Within LDA, Be2Ge2P3Sb (No. 5) (remark: doubtful: the gap is so narrow that the bands may be inverted) is found to have a hole eff. mass (directional harmonic avg.) of 0.196 m_0.

Pb5ZnSe6 (No. 12) was studied in vdW-DF2, where its hole eff. mass (directional harmonic avg.) equals 0.328 m_0.

Within HSE06, R-phase BFO (under biaxial strain of +2% in the (11-20) plane, other dimensions fixed) (remark: doubtful) is found to have a hole eff. mass (directional harmonic avg.) of 1.847 m_0.

carbon dioxide phase I (external pressure of 2 GPa) was studied in r²SCAN+D3(BJ) (remark: doubtful), where its hole eff. mass (directional harmonic avg.) equals 3.661 m_0.

Within rVV10, C18H12N4 (P-1) (at 1 GPa) (remark: doubtful) is found to have a hole eff. mass (directional harmonic avg.) of 0.607 m_0.

Within GGA-PBEsol, Bi2GaS4Cl (No. 12) (external pressure of 1.5 GPa) (remark: doubtful: it relaxed to a cell whose proportions differ from the given one's by over 8%) is found to have a hole eff. mass (directional harmonic avg.) of 0.791 m_0.

Within r²SCAN, Na8SF6 (No. 148) (at the lattice parameters of Ag8SF6) (remark: doubtful) is found to have a hole eff. mass (directional harmonic avg.) of 5.990 m_0.

Within GGA-PBEsol, Pb3SeSI2 (No. 8) is found to have a hole eff. mass (directional harmonic avg.) of 0.385 m_0.